rhombohedral CrO<sub>3</sub>W (R-3) by r2SCAN linear response → width of the magnon spectrum calculated by linear response 758 meV, Curie-Weiss temperature from linear response -449 K, linear-response magnon speed 35.0 km/s, mean-field Néel temperature T_N from linear-response theory 1817 K
BaCuO2 (P42/mmc) by r2SCAN linear response (remark: above the gap, and may be far too high) → width of the magnon spectrum calculated by linear response 584 meV
T-La2CuO4 (I4/mmm) by r2SCAN linear response → width of the magnon spectrum calculated by linear response 502 meV, Curie-Weiss temperature from linear response -209 K, linear-response magnon speed 166.1 km/s, mean-field Néel temperature T_N from linear-response theory 465 K
tetragonal Cu<sub>2</sub>Nd<sub>2</sub>O<sub>6</sub>Sr (I4/mmm) by r2SCAN linear response → width of the magnon spectrum calculated by linear response 550 meV, Curie-Weiss temperature from linear response -289 K, linear-response magnon speed 183.0 km/s, mean-field Néel temperature T_N from linear-response theory 472 K